Computed values

CH3C(O)2CHC(CH2)O adsorbed on Ru(10-11)
functional: optB88-vdW//rev-vdW-DF2
remark: the same calculation in rev-vdW-DF2 missed its lab check
formation energy referenced to gas-phase CH4, H2O and H2: 3.30 eV